Within DFT (PBEsol), ordered Hf0.5Zr0.5O2 (space group Pmmn) (+0.8% uniaxial strain along [100]) is found to have a longest distance from Zr to its first shell of neighbours of 2.080 Å and a mean transverse strain of -0.265 %.
Within PBE+D3(BJ), SnZrAs2I2 (space group P2/m) (+1% biaxial strain in the (100) plane) is found to have a longest distance from Zr to its first shell of neighbours of 2.905 Å and a strain normal to the (100) plane of -1.306 %.
Within DFT (PBE), ordered Zr0.6Ti0.4N (space group C2/m) (-4.5% biaxial strain in the (100) plane) is found to have a longest distance from Zr to its first shell of neighbours of 2.310 Å and a strain normal to the (100) plane of 2.886 %.
Within DFT (PBE), Zr3Ge3N8 (space group Imm2) (-1% uniaxial strain along [001]) is found to have a longest distance from Zr to its first shell of neighbours of 2.271 Å and a mean transverse strain of 0.276 %.
Within r2SCAN meta-GGA, LuYZrTa (space group Pmm2) is found to have a longest distance from Zr to its first shell of neighbours of 3.581 Å.
Al2ZnNiZr2 (space group C2/m) (-3% biaxial strain in the (001) plane) was studied in DFT (PBEsol), where its longest distance from Zr to its first shell of neighbours equals 3.436 Å and its strain normal to the (001) plane equals 2.712 %.
Within DFT (PBEsol), ZrCu (space group Cm) (+0.8% uniaxial strain along [100]) is found to have a longest distance from Zr to its first shell of neighbours of 3.308 Å and a mean transverse strain of -0.308 %.
ordered Zr0.5Ti0.5H (space group Pm) (+1.5% biaxial strain in the (001) plane) was studied in DFT (PBE), where its longest distance from Zr to its first shell of neighbours equals 2.048 Å and its strain normal to the (001) plane equals -1.176 %.
NbZrHf2O8 (space group Pmm2) (-1% uniaxial strain along [100]) was studied in DFT (PBEsol), where its longest distance from Zr to its first shell of neighbours equals 2.076 Å and its mean transverse strain equals 0.341 %.
HfZrNi2Al2 (space group Amm2) (+1% biaxial strain in the (001) plane) was studied in DFT (PBEsol), where its longest distance from Zr to its first shell of neighbours equals 3.003 Å and its strain normal to the (001) plane equals -0.892 %.
CrZr2Si6 (space group C222) (-1.2% biaxial strain in the (100) plane) was studied in DFT (PBE), where its longest distance from Zr to its first shell of neighbours equals 3.292 Å and its strain normal to the (100) plane equals 0.648 %.
ordered Zr0.5Ti0.5Si (space group Pmc2_1) (+2% uniaxial strain along [100]) was studied in DFT-LDA, where its longest distance from Zr to its first shell of neighbours equals 2.824 Å and its mean transverse strain equals -0.554 %.
Hf2ZrSnO8 (space group Cmmm) was studied in DFT (PBE), where its longest distance from Zr to its first shell of neighbours equals 2.119 Å.
ordered Hf1.5Zr0.5N (space group Amm2) (at 10 GPa) was studied in r2SCAN meta-GGA, where its longest distance from Zr to its first shell of neighbours equals 2.247 Å and its change in volume equals -4.408 %.
ZrRuGe2Si2 (space group C2) (-3% uniaxial strain along [010]) was studied in DFT (PBEsol), where its longest distance from Zr to its first shell of neighbours equals 2.775 Å and its mean transverse strain equals 0.913 %.
Within r2SCAN meta-GGA, ordered Zr0.25Ti0.75Si (space group P2_1/m) (+2.25% uniaxial strain along [010]) is found to have a longest distance from Zr to its first shell of neighbours of 2.833 Å and a mean transverse strain of -0.620 %.
Within r2SCAN meta-GGA, ordered Hf0.5Zr0.5N (space group Pmma) (-1.2% biaxial strain in the (010) plane) is found to have a longest distance from Zr to its first shell of neighbours of 2.270 Å and a strain normal to the (010) plane of 0.666 %.
Ba3ZrTi2O9 (space group Amm2) was studied in DFT (PBE), where its longest distance from Zr to its first shell of neighbours equals 2.225 Å.
Within DFT (PBEsol), ZrGe3Si2N8 (space group C2) (+3% biaxial strain in the (001) plane) is found to have a longest distance from Zr to its first shell of neighbours of 2.059 Å and a strain normal to the (001) plane of -1.754 %.
NbZrSi2 (space group Pmmm) (at 10 GPa) was studied in DFT (PBEsol), where its longest distance from Zr to its first shell of neighbours equals 2.936 Å and its change in volume equals -6.070 %.
ZrTiO4 (space group Cmmm) (+3% uniaxial strain along [001]) was studied in DFT-LDA, where its longest distance from Zr to its first shell of neighbours equals 2.077 Å and its mean transverse strain equals -1.006 %.
ordered SrZr0.25Ti0.75O3 (space group Pmmm) (+0.5% biaxial strain in the (010) plane) was studied in r2SCAN meta-GGA, where its longest distance from Zr to its first shell of neighbours equals 2.077 Å and its strain normal to the (010) plane equals -0.319 %.
Within r2SCAN meta-GGA, ordered Zr0.4Ti0.6N (space group C2/m) (at 3 GPa) is found to have a longest distance from Zr to its first shell of neighbours of 2.287 Å and a change in volume of -1.107 %.
GeZrO4 (space group P2_1/m) (+1% uniaxial strain along [010]) was studied in DFT (PBE), where its longest distance from Zr to its first shell of neighbours equals 2.218 Å and its mean transverse strain equals -0.055 %.